| Formula | Symmetry | Functional | Remark | Result |
|---|---|---|---|---|
| TaMo$_3$C$_4$ | #221 | DFT-LDA | - | calculated energy band gap 0.00 eV |
| thortveitite-type In2Ge2O7 | C2/m | DFT (PBEsol) | - | distance from germanium to the closest atom in its first coordination shell 1.733 Å; longest center-to-vertex distance in the Ge coordination polyhedron 1.767 Å |
| TcN | #221 | DFT (PBEsol) | doubtful: it includes the strain energy of another functional's geometry | energy per atom referenced to the NiAs-type structure -89.22 meV/atom |
| BeCu$_2$SiC$_2$ | #187 | DFT-LDA | - | near-Fermi-level density of states (DOS, window half-width ≈ 0.2 eV) 0.225 states/eV per atom |